{"compound": "the aqueous cleavage of the Si-O bond of Si(NH2)(OH)2-OSiH3 (a cluster model of silicon oxynitride) by HF2⁻ with NH4⁺", "system": "3 further explicit waters, etchant at 1 mol/L, its parts already together, associative path", "method": "ωB97M-V/SMD//B3LYP-D4", "remark": "this method missed its lab check; probably overstates the barrier, as another protonated group would leave first; a lower path may exist", "ΔG‡ at 25 °C (maximum rise in G from the reactants or any prior minimum) [kJ mol⁻¹]": 57.5, "log10 k (Eyring, per bond, k in s⁻¹, 25 °C, 1 M preassociated etchant)": 2.7}
{"compound": "surface step OCHCH2CO* + O* → OCCH2CO* + OH* on the (100) face of iridium", "method": "RPBE//rev-vdW-DF2", "remark": "not checked against measurements", "reaction energy at infinite separation of the adsorbed species [eV]": -0.58}